Crystal & System & Method & Remark & Result \\
\hline
pristine RuO2(110) & ordered monolayer of the sulfonic acid C12H26O3S (R-SO3H → RSO3* + H*, R = dodecyl, H* on a surface anion), surface density 5.1 molecules per nm², 2 in each cell & rev-vdW-DF2 & r2SCAN+rVV10's magnetism here may be an artefact; not every molecule is bonded to the surface; protons moved, so the layer isn't quite the equation's product; without spin, though the layer may be magnetic & number of gauche bonds in the tails 0 per cell; mean number of bonds to the surface 1 per molecule; mean bond length from the molecule's O to the surface's Ru 2.11 Å \\
bare Co(0001) & ordered monolayer of the thiol C12H26S (R-SH → RS* + ½ H2, R = dodecyl), 3.81 molecules per nm², 1 per cell & rev-vdW-DF2 & - & number of gauche bonds in the tails 0 per cell; mean number of bonds to the surface 3 per molecule; mean bond length from the molecule's S to the surface's Co 2.24 Å \\
pristine Cu(110) & ordered monolayer of the amine C10H6F17N (R-NH2 → RNH2*, R = 1H,1H,2H,2H-perfluorodecyl), surface density 2.79 molecules per nm², 1 in each cell & rev-vdW-DF2 & - & number of gauche bonds in the tails 0 per cell; mean number of bonds to the surface 1 per molecule; bond length from the molecule's N to the surface's Cu 2.08 Å \\
bare tetragonal SrTiO3(001), TiO2-ended & ordered monolayer of the carboxylic acid C11H5F17O2 (R-COOH → RCOO* + H*, R = 1H,1H,2H,2H-perfluorodecyl, H* on a surface anion), surface density 3.3 molecules per nm², 1 in each cell & rev-vdW-DF2 & - & number of gauche bonds in the tails 0 per cell; mean number of bonds to the surface 2 per molecule; mean bond length from the molecule's O to the surface's Ti 2.05 Å \\
bare NiAl(110) & ordered monolayer of the amine C12H27N (R-NH2 → RNH2*, R = dodecyl), 4.33 molecules per nm², 1 per cell & rev-vdW-DF2 & - & number of gauche bonds in the tails 0 per cell; mean number of bonds to the surface 1 per molecule; bond length from the molecule's N to the surface's Al 2.14 Å \\
bare rutile GeO2(110) & ordered monolayer of the phosphonic acid C10H6F17O3P (R-PO(OH)2 → RPO3H* + H*, R = 1H,1H,2H,2H-perfluorodecyl, H* on a surface anion), 3.74 molecules per nm², 2 per cell & rev-vdW-DF2 & sensitive to the slab's thickness; a proton has passed between the heads, so the equation gives their average form & number of gauche bonds in the tails 1 per cell; mean number of bonds to the surface 1.5 per molecule; mean bond length from the molecule's O to the surface's Ge 1.93 Å \\
bare wurtzite ZnO(10-10) & ordered monolayer of the phosphonic acid C11H25O3P (R-PO(OH)2 → RPO3H* + H*, R = undecyl, H* on a surface anion), 2.98 molecules per nm², 1 per cell & rev-vdW-DF2 & - & number of gauche bonds in the tails 0 per cell; mean number of bonds to the surface 2 per molecule; mean bond length from the molecule's O to the surface's Zn 1.96 Å \\
bare α-Al2O3(1-102) & ordered monolayer of the carboxylic acid C9H18O2 (R-COOH → RCOO* + H*, R = octyl, H* on a surface anion), 4.11 molecules per nm², 1 per cell & rev-vdW-DF2 & - & number of gauche bonds in the tails 0 per cell; mean number of bonds to the surface 2 per molecule; mean bond length from the molecule's O to the surface's Al 1.92 Å \\
pristine Ir(111) & ordered monolayer of the phosphonic acid C11H26NO3P (R-PO(OH)2 → RPO3H* + ½ H2, R = 11-aminoundecyl), surface density 4.49 molecules per nm², 2 in each cell & rev-vdW-DF2 & - & number of gauche bonds in the tails 0 per cell; mean number of bonds to the surface 2 per molecule; mean bond length from the molecule's O to the surface's Ir 2.16 Å \\
pristine TiN(100) & ordered monolayer of the alcohol C10H5F17O (R-OH → RO* + ½ H2, R = 1H,1H,2H,2H-perfluorodecyl), surface density 3.74 molecules per nm², 2 in each cell & rev-vdW-DF2 & - & number of gauche bonds in the tails 0 per cell; mean number of bonds to the surface 1 per molecule; mean bond length from the molecule's O to the surface's Ti 1.84 Å \\
diamond(111) fully terminated by H, one H per top-layer C atom & ordered monolayer of the alkyne C12H5F17 (C-H* + R-C≡CH → C-CH=CHR*, R = 1H,1H,2H,2H-perfluorodecyl), surface density 3.65 molecules per nm², 2 in each cell & rev-vdW-DF2 & - & number of gauche bonds in the tails 0 per cell; mean number of bonds to the surface 1 per molecule; mean bond length from the molecule's C to the surface's C 1.54 Å \\
bare ZrN(100) & ordered monolayer of the phosphonic acid C12H27O3P (R-PO(OH)2 → RPO3H* + ½ H2, R = dodecyl), 3.82 molecules per nm², 2 per cell & rev-vdW-DF2 & - & number of gauche bonds in the tails 0 per cell; mean number of bonds to the surface 2 per molecule; mean bond length from the molecule's O to the surface's Zr 2.21 Å \\
bare β-Ga2O3(010) & ordered monolayer of the carboxylic acid C13H26O2 (R-COOH → RCOO* + H*, R = dodecyl, H* on a surface anion), surface density 4.37 molecules per nm², 3 in each cell & rev-vdW-DF2 & - & number of gauche bonds in the tails 0 per cell; mean number of bonds to the surface 1.67 per molecule; mean bond length from the molecule's O to the surface's Ga 2.01 Å \\
bare β-Mo2N(001) & ordered monolayer of the amine C8H19N (R-NH2 → RNH2*, R = octyl), surface density 5.54 molecules per nm², 1 in each cell & rev-vdW-DF2 & r2SCAN+rVV10's magnetism here may be an artefact & number of gauche bonds in the tails 0 per cell; mean number of bonds to the surface 1 per molecule; bond length from the molecule's N to the surface's Mo 2.30 Å \\
pristine Mo(110) & ordered monolayer of the sulfonic acid C10H5F17O3S (R-SO3H → RSO3* + ½ H2, R = 1H,1H,2H,2H-perfluorodecyl), surface density 2.38 molecules per nm², 1 in each cell & rev-vdW-DF2 & - & number of gauche bonds in the tails 0 per cell; mean number of bonds to the surface 3 per molecule; mean bond length from the molecule's O to the surface's Mo 2.25 Å \\
pristine Al(111) & ordered monolayer of the sulfonic acid C18H38O3S (R-SO3H → RSO3* + ½ H2, R = octadecyl), surface density 4.15 molecules per nm², 2 in each cell & rev-vdW-DF2 & - & number of gauche bonds in the tails 0 per cell; mean number of bonds to the surface 2 per molecule; mean bond length from the molecule's O to the surface's Al 1.96 Å \\